First-principles data

Q: What does r²SCAN give for AlMgRh₂ (Fm-3m, No. 225)?
A: The ΔE for the lowest-energy site swap of two unlike atoms is 0.11 eV.

Task: estimate the HSE result for Cs2GeF6 (Fm-3m).
Answer: enthalpy of formation -2.89 eV per atom

Q: What does r²SCAN give for O₆Os₂Sr (C2/m, No. 12)?
A: The max. atomic moment is 0.82 μB, the saturation magnetisation μ_0M_s is 0.00 T and the FM stabilisation energy against the most favourable competing order is -160 meV per magnetic atom.

Task: estimate the HSE result for 2H-BaNiO₃.
Answer: calculated minimum vertical gap between the valence and conduction bands 3.25 eV